DFT results

r²SCAN predicts that the substitutional-interstitial Ru-O pair (Ru on the Co site) in Co (cobalt) [Fm-3m] (108-site supercell, 3.97 Å separation, 1 shared host neighbour, O coordinated by 6 Co, parallel moments) has a μ(Ru) of 1.25 μ_B and a μ(O) of 0.18 μ_B.